DFT results

[r²SCAN+rVV10] diamond(100)-(2×1), with one H on each dimer atom, after replacing 11.9 H per nm² by Br, 1.01 nm^2 surface supercell (remark: a rebuilt layer, which a real surface needn't reach; from a provisional projection): mean ICOHP of the intact C–C back bonds before modification, for surface C bonded to 1 Br of the added atoms = -11.08 eV, final-state average ICOHP of the unbroken back bonds to C of surface C atoms having 1 added Br neighbours = -10.71 eV